DFT results

We ran DFT (r2SCAN) on Li3In (Fm-3m) and found that its crystallographic density D_x is 3.07 g/cc, its ΔE vs. competing phases is 9 meV atom⁻¹, its energy of cohesion is 2.07 eV atom⁻¹ and its DOS at E_F is 0.37 per eV per atom.

We ran DFT (r2SCAN) on Ba2MgSi (P4/nmm) and found that its crystallographic density D_x is 3.66 g/cc and its energy of cohesion is 2.93 eV atom⁻¹.

When ZrTi2S6 (P21/m) is calculated with r2SCAN+rVV10, the crystallographic density D_x is 3.42 g/cc, the ΔE vs. competing phases is 15 meV atom⁻¹ and the energy of cohesion is 5.40 eV atom⁻¹.

When RbGeBrF3 (Cm) is calculated with DFT (r2SCAN), the crystallographic density D_x is 3.75 g/cc, the ΔE vs. competing phases is 42 meV atom⁻¹ and the energy of cohesion is 3.79 eV atom⁻¹.

We ran DFT (r2SCAN) on RbBaIrH6 (F-43m) and found that its crystallographic density D_x is 5.15 g/cc, its ΔE vs. competing phases is -35 meV atom⁻¹ and its energy of cohesion is 3.28 eV atom⁻¹.

When LaBe (P63/mmc) is calculated with DFT (r2SCAN), the crystallographic density D_x is 5.43 g/cc, the ΔE vs. competing phases is 86 meV atom⁻¹, the energy of cohesion is 3.86 eV atom⁻¹ and the DOS at E_F is 0.42 per eV per atom.

When HfPdAs (P-62m) is calculated with DFT (r2SCAN), the crystallographic density D_x is 11.73 g/cc, the ΔE vs. competing phases is 111 meV atom⁻¹, the energy of cohesion is 5.27 eV atom⁻¹ and the DOS at E_F is 0.55 per eV per atom.

We ran DFT (r2SCAN) on NiGeSe (Pca21) and found that its crystallographic density D_x is 7.16 g/cc, its ΔE vs. competing phases is 22 meV atom⁻¹, its energy of cohesion is 3.99 eV atom⁻¹ and its DOS at E_F is 0.05 per eV per atom.

We ran r2SCAN+rVV10 on HgPb5Bi2 (I4/mmm) and found that its crystallographic density D_x is 11.42 g/cc, its energy of cohesion is 2.62 eV atom⁻¹ and its DOS at E_F is 0.467 per eV per atom.

When CsKLiGaF6 (P42/mmc) is calculated with DFT (r2SCAN), the crystallographic density D_x is 4.28 g/cc and the energy of cohesion is 4.18 eV atom⁻¹.

When Zr3Nb2Si3C (Ama2) is calculated with DFT (r2SCAN), the crystallographic density D_x is 6.37 g/cc, the ΔE vs. competing phases is 79 meV atom⁻¹, the energy of cohesion is 6.59 eV atom⁻¹ and the DOS at E_F is 0.25 per eV per atom.

When WMo4Te4Se6 (Cm) is calculated with DFT (r2SCAN), the crystallographic density D_x is 7.15 g/cc, the ΔE vs. competing phases is 27 meV atom⁻¹ and the energy of cohesion is 4.17 eV atom⁻¹.

When K2Na2BeP2 (R-3m) is calculated with r2SCAN+rVV10, the crystallographic density D_x is 1.70 g/cc, the ΔE vs. competing phases is 50 meV atom⁻¹ and the energy of cohesion is 2.62 eV atom⁻¹.

We ran DFT-PBEsol on LaTiN2 (P4/nmm) and found that its crystallographic density D_x is 6.38 g/cc and its DOS at E_F is 0.34 per eV per atom.

We ran DFT (r2SCAN) on Li4Ba (I4/mmm) and found that its crystallographic density D_x is 1.72 g/cc, its ΔE vs. competing phases is 38 meV atom⁻¹ and its DOS at E_F is 0.55 per eV per atom.

When Li3Au2Tl (P4/mmm) is calculated with DFT (r2SCAN), the crystallographic density D_x is 10.34 g/cc, the ΔE vs. competing phases is 5 meV atom⁻¹, the energy of cohesion is 2.71 eV atom⁻¹ and the DOS at E_F is 0.27 per eV per atom.